According to r²SCAN with HSE06 band edges, an interstitial hydrogen atom in B₄C (Cm, monoclinic) (remark: a lower state may be missing) has a most positive stable charge state of 1 e and a lower end of the stable charge-state range of -1 e. At the DD-RSH-CAM level, iron substituting for silicon in 4H-SiC (2b site, CN = 4 (C), d_avg = 1.89 Å) (remark: this method missed its lab check) shows a most positive stable charge state of 1 e.